DFT results

| Compound | System | Method | Remark | Result |
|---|---|---|---|---|
| α-cristobalite SiO2(101) with 4.9 single silanols per nm² | Si atom (in Cl5Si2; bonded to 3 Cl and Si) of the adsorbed product of the step O-H* + Si2Cl6 → O-Si(SiCl3)Cl2* + HCl (SiCl3 = trichlorosilyl), coverage 0.61 per nm² | HSE06 ΔSCF on r2SCAN+rVV10 geometries | its lab check passed, but had no case like this; the product may have lower forms | Si 2p3/2 binding energy (referenced to the vacuum level of the adsorbate-free surface, calibrated to one measured line) 108.89 eV; Si 2p3/2 core-level shift with respect to the substrate line 0.20 eV |
| bare AlN(10-10) | Si atom (in C4H12NSi; bonded to 2 C and N, and to N of the surface) of reacted SiMe2(NMe2)2 (split into C4H12NSi (on Al and N) and C2H6N (on Al)), coverage 1.08 per nm² | PBEsol ΔSCF on r2SCAN+rVV10 geometries | its lab check passed, but had no case like this; other products may be lower | Si 2p3/2 binding energy (referenced to the vacuum level of the adsorbate-free surface, calibrated to one measured line) 106.10 eV |
| clean Si(100)-p(2×2) surface with asymmetric dimers | Si atom (bonded to H and 3 C) of intact adsorbed SiHMe3, coverage 0.85 per nm² | r2SCAN ΔSCF on r2SCAN+rVV10 geometries | its lab check passed, but had no case like this; less sure, as electrons probably drifted into a level that the hole pulls down | Si 2p3/2 binding energy (referenced to the vacuum level of the adsorbate-free surface, calibrated to one measured line) 105.98 eV; Si 2p3/2 core-level shift with respect to the substrate line 1.74 eV; final-state relaxation term in BE(Si 2p3/2) − BE(substrate Si 2p3/2) 1.06 eV |
| β-Si3N4(0001) with 6.0 F and 6.0 NH per nm² | surface Si atom (bonded to F and 3 N; 1.3 Å below the surface's top heavy atom; one of 9 alike) | PBEsol ΔSCF on r2SCAN+rVV10 geometries | its lab check passed, but had no case like this | vacuum-referenced Si 2p3/2 core-level binding energy calibrated against one experimental peak 107.25 eV; Si 2p3/2 core-level shift with respect to the substrate line 0.63 eV |
| bare NiSi(010), in the setting Pnma, whose b is the shortest axis | surface Si atom (bonded to 4 Ni and Si, and to Pt of the adsorbate; 0.2 Å above the adsorbate-free surface's top heavy atom) beside intact adsorbed Pt(MeCp)Me3, coverage 0.89 per nm² | PBEsol ΔSCF on r2SCAN+rVV10 geometries | its lab check passed, but had no case like this; the thin slab distorts; the surface is metastable, as it has a lower form; partly dissociated, with a bond stretched by over 18%; at best metastable, as a reacted form is lower | Si 2p3/2 binding energy (referenced to the Fermi level, calibrated to one measured line) 99.10 eV; Si 2p3/2 core-level shift with respect to the substrate line -0.67 eV |
| (2×1)-reconstructed Si₀.₅Ge₀.₅(100) with each dimer atom capped by a single H | surface Si atom (bonded to H, Ge and Si, and to C of the adsorbate; 0.1 Å below the adsorbate-free surface's top heavy atom) beside reacted InMe3 (split into CH3In (on Ge) and 2 × CH3 (on Si)), coverage 0.82 per nm² | r2SCAN ΔSCF on r2SCAN+rVV10 geometries | its lab check passed, but had no case like this; one random arrangement of the alloy; other products may be lower | Si 2p3/2 binding energy (referenced to the vacuum level of the adsorbate-free surface, calibrated to one measured line) 104.28 eV; Si 2p3/2 core-level shift with respect to the substrate line 0.33 eV; Si 2p3/2 initial-state shift vs. the substrate line -0.11 eV; final-state relaxation term in BE(Si 2p3/2) − BE(substrate Si 2p3/2) 0.44 eV |
| bare α-Al₂O₃ (0001) substrate | Si atom (bonded to N and 3 C) of intact adsorbed SiMe3(NMe2), coverage 0.73 per nm² | r2SCAN ΔSCF on r2SCAN+rVV10 geometries | its lab check passed, but had no case like this | Si 2p3/2 binding energy (referenced to the vacuum level of the adsorbate-free surface, calibrated to one measured line) 106.20 eV |
| bare Cu(111) slab | Si atom (bonded to 3 O and C) of intact adsorbed Si(nPr)(OMe)3, coverage 0.67 per nm² | RPBE ΔSCF on r2SCAN+rVV10 geometries | its lab check passed, but had no case like this | Si 2p3/2 binding energy (referenced to the Fermi level, calibrated to one measured line) 102.32 eV |